Calculated properties

Compound	Symmetry	Functional	Result
K2Cd(N3)4	No. 12	r²SCAN	shortest N–N bond length 1.15 angstrom; minimum cadmium–nitrogen bond distance d_min 2.33 angstrom; minimum potassium–nitrogen bond distance d_min 2.80 angstrom
C2H7MnO8P	No. 14	r²SCAN+U+rVV10	m*_h (∥ [101]) 7.7 m₀
NiRh2InC	No. 123	r²SCAN	n(In 5p) per atom summed over filled states 2.1; In 5p-band center vs. E_F (occupied states) -4.14 eV; n(C 2p) per atom summed over filled states 3.2; C 2p-band center vs. E_F (occupied states) -6.04 eV
ZnP4	P21/c	r²SCAN	conduction-band density-of-states effective mass 0.70 m₀; N_c at 300 K 1.5e+19 cm^-3; energy separation between the two lowest conduction bands 0.54 eV; hole mass 0.24 m₀; m_dh* 0.28 m₀; 300 K effective density of valence-band states N_V 3.6e+18 cm^-3